First-principles data

Formula & Space group & System & Method & Magnetic moment per atom [μB per atom] \\
\hline
cubic Sr2CrNbO6 & Fm-3m, No. 225 & spin-polarized, FM & mTASK & 0.30 \\
Fe6TlGe & P4/mmm & - & r2SCAN+rVV10 & 1.95 \\